Calculated properties

At the PBEsol level, the monoclinic Ga2NAs (110) surface (space group C2/m) (3.4 Å thick) shows a valence band maximum below the vacuum level of 4.62 eV. According to PBEsol, the (110) surface of beta-HgS (space group F-43m) (12.5 Å film) has a valence band maximum below the vacuum level of 5.52 eV. In experiments on HgS (phase not stated), the ionisation energy is 5.9 eV (photoelectric threshold). At the r2SCAN+D3(BJ)-ATM level, the (010) surface of ScCu3In2O6 (space group C2/m) (14.8 Å film) shows a valence band maximum below the vacuum level of 4.27 eV. At the PBE0@PBE level, a 2D slab of tetragonal PbSnO2 (space group P4/nmm) (layer count 2) shows a valence band maximum below the vacuum level of 6.27 eV. According to LDA, a 2D slab of rhombohedral SnP2S6 (space group R3) (1 layer thick) has a valence band maximum below the vacuum level of 6.37 eV. According to PBE, the trigonal AgGaSeTe (11-20) surface (space group P3m1) (3.8 Å thick) (remark: doubtful: the cells may differ in a second way, such as a distortion that only some of them made, so their differences needn't come from the stated change) has a valence band maximum below the vacuum level of 5.74 eV. At the PBE+D3(BJ) level, the chalcopyrite AISe (110) surface (space group I-42d) (10.9 Å thick) shows a valence band maximum below the vacuum level of 5.62 eV. At the PBE level, a 2D slab of lead monosulfide shows a valence band maximum below the vacuum level of 4.50 eV.